Simulation summary

r²SCAN+D3(BJ) predicts that a 2D slab of SnPtS2Se2 in C2/m, monoclinic (2 layers) has a freestanding-film absorptance A(589 nm) of 10.65 % and a freestanding-film absorptance A(193 nm) of 23.01 %.